Computed values

Formula	Space group	Functional	Result
Ba3La4O9	R3	r2SCAN	rms displacement at 298 K (Ba, c) 0.141 Å; rms displacement at 298 K (Ba, perpendicular to c) 0.108 Å; rms displacement at 298 K (La, c) 0.086 Å; rms displacement at 298 K (La, perpendicular to c) 0.086 Å; rms displacement at 298 K (O, c) 0.146 Å; rms displacement at 298 K (O, perpendicular to c) 0.128 Å
tetragonal Cs$_2$HgPdCl$_6$	I4/mmm, no. 139	r2SCAN+rVV10	rms displacement at 298 K (Cs, c) 0.176 Å; rms displacement at 298 K (Cs, perpendicular to c) 0.169 Å; rms displacement at 298 K (Hg, c) 0.119 Å; rms displacement at 298 K (Hg, perpendicular to c) 0.135 Å; rms displacement at 298 K (Pd, c) 0.119 Å; rms displacement at 298 K (Pd, perpendicular to c) 0.113 Å
HgBeTe2	Pmc2_1, orthorhombic	r2SCAN+rVV10	rms displacement at 298 K (Te, a) 0.114 Å; rms displacement at 298 K (Te, b) 0.114 Å; rms displacement at 298 K (Te, c) 0.106 Å
monoclinic Ti$_3$O$_5$	C2/m, no. 12	r2SCAN+U	rms displacement at 298 K (Ti, a) 0.065 Å; rms displacement at 298 K (Ti, b) 0.065 Å; rms displacement at 298 K (Ti, c) 0.064 Å; rms displacement at 298 K (O, a) 0.073 Å; rms displacement at 298 K (O, b) 0.078 Å; rms displacement at 298 K (O, c) 0.073 Å
orthorhombic La$_3$Pt$_4$Zn$_4$	Immm, no. 71	r2SCAN	rms displacement at 298 K (La, a) 0.098 Å; rms displacement at 298 K (La, b) 0.108 Å; rms displacement at 298 K (La, c) 0.098 Å; rms displacement at 298 K (Pt, a) 0.097 Å; rms displacement at 298 K (Pt, b) 0.112 Å; rms displacement at 298 K (Pt, c) 0.095 Å
monoclinic KAgZrSeS$_2$	P2$_1$/m, no. 11	r2SCAN	rms displacement at 298 K (K, a) 0.155 Å; rms displacement at 298 K (K, b) 0.132 Å; rms displacement at 298 K (K, c) 0.168 Å; rms displacement at 298 K (Ag, a) 0.166 Å; rms displacement at 298 K (Ag, b) 0.121 Å; rms displacement at 298 K (Ag, c) 0.133 Å
orthorhombic La$_2$FeSbO$_7$	Imma, no. 74	r2SCAN+U	rms displacement at 298 K (Sb, a) 0.052 Å; rms displacement at 298 K (Sb, b) 0.053 Å; rms displacement at 298 K (Sb, c) 0.053 Å; rms displacement at 298 K (O, a) 0.076 Å; rms displacement at 298 K (O, b) 0.079 Å; rms displacement at 298 K (O, c) 0.078 Å
MgZn2S3	Imm2	r2SCAN	rms displacement at 298 K (S, a) 0.096 Å; rms displacement at 298 K (S, b) 0.095 Å; rms displacement at 298 K (S, c) 0.095 Å
InTeBr	P21/c	r2SCAN+rVV10	rms displacement at 298 K (In, a) 0.185 Å; rms displacement at 298 K (In, b) 0.132 Å; rms displacement at 298 K (In, c) 0.140 Å; rms displacement at 298 K (Te, a) 0.154 Å; rms displacement at 298 K (Te, b) 0.144 Å; rms displacement at 298 K (Te, c) 0.139 Å
beta-Y$_2$Si$_2$O$_7$	C2/m, no. 12	r2SCAN	rms displacement at 298 K (Y, a) 0.063 Å; rms displacement at 298 K (Y, b) 0.066 Å; rms displacement at 298 K (Y, c) 0.077 Å; rms displacement at 298 K (Si, a) 0.060 Å; rms displacement at 298 K (Si, b) 0.071 Å; rms displacement at 298 K (Si, c) 0.061 Å
orthorhombic SrYO(BO$_3$)	Pnma, no. 62	r2SCAN	rms displacement at 298 K (Sr, a) 0.075 Å; rms displacement at 298 K (Sr, b) 0.082 Å; rms displacement at 298 K (Sr, c) 0.079 Å; rms displacement at 298 K (Y, a) 0.069 Å; rms displacement at 298 K (Y, b) 0.069 Å; rms displacement at 298 K (Y, c) 0.077 Å
monoclinic CaYBiSe$_4$	P2/m, no. 10	r2SCAN+rVV10	rms displacement at 298 K (Ca, a) 0.113 Å; rms displacement at 298 K (Ca, b) 0.099 Å; rms displacement at 298 K (Ca, c) 0.098 Å; rms displacement at 298 K (Y, a) 0.088 Å; rms displacement at 298 K (Y, b) 0.085 Å; rms displacement at 298 K (Y, c) 0.104 Å